DFT results

Within r2SCAN, Yb3Pt2Ga9 in Immm is found to have a ΔHf of -0.70 eV/atom.
Within r2SCAN, Sr13Mg2 in P-1 is found to have a principal EFG component Vzz at the Mg site of 0.42 ×10²¹ V/m², a ηQ(Mg) of 0.18, a modulus of the magnesium nuclear quadrupole coupling e²Qq/h of 2.01 MHz and a highest zero-field quadrupole resonance frequency of the Mg nuclei of 0.598 MHz.
Within r2SCAN, BaPd2Sn2 in C2/m is found to have a L* (CIELAB colour) of 78, a CIELAB a* of 1, a b* of 18 and a CIELAB chroma of 18.
Ce6PSe3S2 in C2/m was studied in r2SCAN, where its principal EFG component Vzz at the P site equals 0.13 ×10²¹ V/m², its ηQ(P) equals 0.29, its principal EFG component Vzz at the S site equals 0.15 ×10²¹ V/m², its ηQ(S) equals 0.04, its modulus of the sulfur nuclear quadrupole coupling e²Qq/h equals 0.251 MHz and its highest zero-field quadrupole resonance frequency of the S nuclei equals 0.125 MHz.